Simulation summary

PBEsol ΔSCF on r²SCAN+rVV10 geometries run on Ru(0001), with a quarter layer of O in hcp hollows (2×2), surface Ru atom (bonded to O and 9 Ru, and to 2 C of the adsorbate; 0.9 Å below the adsorbate-free surface's top heavy atom) beside reacted RuCpEt(CO)2 (split into C7H5O2Ru (on Ru) and C2H5 (on Ru)), coverage 0.99 per nm² (remark: its lab check passed, but had no case like this; other products may be lower) finished: core-level Ru 3d5/2 binding energy (from the Fermi level, calibrated to one measured line) = 280.27 eV, core-level Ru 3d5/2 binding-energy shift (relative to the substrate's own line) = 0.28 eV